compound; system; method; remark; log10 of the uptake rate on Ru(0001) over that on Si3N4 (150 °C); log10 of the uptake rate on Ru(0001) over that on Si3N4 (250 °C); log10 of the uptake rate on Ru(0001) over that on Si3N4 (350 °C)
clean Ru(0001) vs. a-Si3N4 bearing 4.3 NH2/nm² and 4.3 NH/nm²; "initial uptake of bis(ethylcyclopentadienyl)ruthenium after the inhibitor 2,2,6,6-tetramethyl-3,5-heptanedione (enol) (100 Pa; a full layer wherever it stays), p_precursor = 10 Pa"; transition-state theory on r²SCAN+rVV10 (no better than guessing on published processes); "this method missed its lab check on sticking probabilities; first steps on ideal surfaces, not a film's selectivity; one patch of a glass that a learned potential made; the slab has a lower form; this approach missed its lab check on selectivity; uptake on Ru(0001) is rough; uptake on Si3N4 is rough"; 10.0; 8.0; 6.7